[DFT (r2SCAN)] (30-34)-oriented Ho4Tl5 surface (No. 193): work function = 3.59 eV
[DFT (r2SCAN)] Al3IrMg2 (No. 194): surface energy of the lowest termination of the easiest face = 0.77 J/m², work function of the lowest termination of the easiest face = 3.88 eV